First-principles data

compound & space group & theory & DOS near E$_{F}$ (about ±0.4 eV) [states/eV per atom] \\
\hline
FeAl6 & Cmcm & WC & 0.334 \\